Computed values

- organosilicate glass (SiCOH) with CH2 as a quarter of its bridges (modelled as Si32C16O48H32), reaction Si-O + CH3OH → Si-OCH3 + H-O of one molecule with one Si-O bond, at one 1.63 Å bond picked for a low transition state, with the attacked Si bonded to 4 O, and the leaving O to 2 Si at an angle of 134° to the bond: rev-vdW-DF2 on r2SCAN+rVV10 geometries (remark: barely checked against measurements; the glass is a bond-switching model; probably about 0.2 eV too low, to judge by coupled cluster on molecules) reaction barrier measured from the free molecule and the empty glass 0.73 eV, barrier height from the molecule's lowest-energy configuration adjacent to the bond 1.19 eV